Calculated properties

formula & space group & case & expt. & theory & VBM depth below vacuum [eV] \\
\hline
inverse spinel SnZn$_2$O$_4$ & Imma, orthorhombic & (101) surface & SnZn2O4 (Fd-3m): ionisation energy = 7.94 eV & r²SCAN & 5.1 \\
InNa$_3$S$_3$ & C2/c, monoclinic & (010) surface & - & r²SCAN & 4.8 \\
CuNaTe & P4/nmm, tetragonal & (001) surface & - & r²SCAN+rVV10 & 2.9 \\
SnNiF$_6$ & R$\bar{3}$, rhombohedral & (01$\bar{1}$2) surface & - & r²SCAN+U & 9.9 \\
Ba$_3$BO$_3$As & P6$_3$/mmc, hexagonal & (10$\bar{1}$2) surface & - & r²SCAN+rVV10 & 2.0 \\
Sc$_2$SiO$_5$ & P$\bar{1}$, triclinic & (010) surface & - & r²SCAN & 6.7 \\
Ga$_2$CaS$_4$ & P2$_1$/c, monoclinic & (100) surface & - & r²SCAN & 6.2 \\
Au$_8$GeS$_6$ & Pna2$_1$, orthorhombic & (100) surface & - & r²SCAN & 5.6 \\
Ca2LaAgF8 & P4/mmm & (111) surface & - & r²SCAN & 6.0 \\
BaFeF4 & Cmc21 & (010) surface & - & r²SCAN & 3.6 \\
In$_2$Ba$_2$Se$_5$ & Pbca, orthorhombic & (100) surface & - & r²SCAN & 5.1 \\
HgIn4P4S & R3m & (11-20) surface & - & r²SCAN & 5.5 \\
MgNa$_2$SiO$_4$ & Pc, monoclinic & (010) surface & - & r²SCAN & 5.1 \\
CdAlAsS & R3m & (11-20) surface & - & r²SCAN & 5.8 \\
SnGa$_4$Se$_7$ & Pc, monoclinic & (010) surface & - & r²SCAN+rVV10 & 5.7 \\
CuBi$_2$O$_4$ & P4/ncc, tetragonal & (001) surface & - & r²SCAN & 4.9 \\
Zn$_2$HgMg$_2$Se$_5$ & C2, monoclinic & (30$\bar{2}$) surface & - & r²SCAN & 6.1 \\
AlInSe$_3$ & P6$_1$, hexagonal & (11$\bar{2}$0) surface & - & r²SCAN+rVV10 & 6.1 \\
γ-S$_3$O$_9$ & - & (100) surface & - & r²SCAN+rVV10 & 9.4 \\
Mg2Ga2SeS4 & P-3m1 & (0001) surface & - & r²SCAN+rVV10 & 5.1 \\
Ge & P4$_3$2$_1$2, tetragonal & (101) surface & Ge (Fd-3m): ionisation energy = 4.8 eV (photoelectric threshold) & r²SCAN & 5.1 \\
SrCs$_2$P$_2$O$_7$ & C2/c, monoclinic & (111) surface & - & r²SCAN+rVV10 & 5.2 \\
Ga2Te3 & Cc & (010) surface & - & r²SCAN & 5.1 \\
calcium-ferrite-type Co$_2$CaO$_4$ & - & (100) surface, no spin & - & r²SCAN+U & 2.3 \\